Computed values

thermal ALD of W on W(110) from WOCl4, then HCOOH (doses: 10 Pa for 2 s then 100 Pa for 10 s, with 5 s purges) was studied in a mean-field microkinetic model on RPBE//rev-vdW-DF2 (worse than guessing on published processes) (remark: this model missed its lab check; saturation is unsure, as dense layers rebuild the surface; no growth of W; that may be false, as this functional puts deposition too far uphill), where its net W growth per cycle (100 °C) equals 0.00 atoms/nm², its net W growth per cycle (200 °C) equals 0.00 atoms/nm², its net W growth per cycle (300 °C) equals 0.00 atoms/nm² and its net W growth per cycle (400 °C) equals 0.00 atoms/nm².